Simulation summary

## Al2Ga3BAs6 in P3m1, -0.8% isotropic strain within the (0001) plane
DFT-r2SCAN results
lowest zone-center optical phonon frequency (negative if imaginary): 43.32 cm-1

## WSeTe in P-3m1
optB88-vdW results
lowest zone-center optical phonon frequency (negative if imaginary): 19.25 cm-1

## CaAl2O4 (calcium monoaluminate) in P2_1/m, +2.4% uniaxial deformation along [100]
DFT-r2SCAN results
lowest zone-center optical phonon frequency (negative if imaginary): 146.8 cm-1
relative permittivity εr (electronic contribution, averaged over directions): 3.097
long-wavelength index of refraction (isotropic average): 1.760
observed: unstrained CaAl2O4 (P21/c): refractive index 1.643 (at 589 nm)

## IrLaCa in P3m1, lattice parameters set to SrLaIr values
DFT-HSE06 results
lowest zone-center optical phonon frequency (negative if imaginary): 79.94 cm-1

## YLa3S6 in P3m1, -1.5% equibiaxial strain in (11-20), other strain components zero
DFT-r2SCAN results
lowest zone-center optical phonon frequency (negative if imaginary): 58.05 cm-1
relative permittivity εr (electronic contribution, averaged over directions): 6.396
long-wavelength index of refraction (isotropic average): 2.529

## BaHBrCl in Pm, -1% isotropic strain within the (001) plane
DFT-r2SCAN results
lowest zone-center optical phonon frequency (negative if imaginary): 47.19 cm-1
relative permittivity εr (electronic contribution, averaged over directions): 3.007
long-wavelength index of refraction (isotropic average): 1.734

## PdSe2 (palladium diselenide) in P2_1/c, +1% isotropic strain within the (001) plane
r²SCAN+rVV10 results
lowest zone-center optical phonon frequency (negative if imaginary): 75.73 cm-1

## NbSc2Si2 in P4/mbm
DFT-PBEsol results
lowest zone-center optical phonon frequency (negative if imaginary): 134.6 cm-1
basal-plane ρe-ph at room temperature: 37.36 μΩ cm
phonon-limited resistivity along the c axis at room temperature: 26.84 μΩ cm
electron-phonon coupling strength λ: 0.346
electron mean free path at room temperature: 4.843 nm